Crystal & Case & Method & Remark & Result \\
\hline
single adsorbed V atom on θ-TaN(0001) bearing a full NH layer at the next N positions & - & r²SCAN+rVV10 & this method missed its lab check on metal adatoms; the program warned about an electronic state; the slab's magnetism may be an artefact; an idealized termination & adatom adsorption energy, E$_{ads}$ = E(slab+atom) − E(slab) − E(atom) -4.222 eV \\
diffusion of the Si vacancy along the coincidence interface of tetragonal MoSi2(110) with Ti-terminated TiN(111) & 4:9 lattice match, 0.1° rotation, strains of 0.9% and 0.6% in TiN & RPBE & the same calculation in r2SCAN missed its lab check; an idealized interface & defect formation energy at the boundary minus that of the same defect in bulk MoSi$_{2}$ -0.90 eV \\